Calculated properties

Crystal, Space group, Theory, Modulus of elasticity in shear [GPa], Young's modulus of elasticity [GPa]
trigonal LiLuTeS, "P3m1, #156", r²SCAN, 19, 49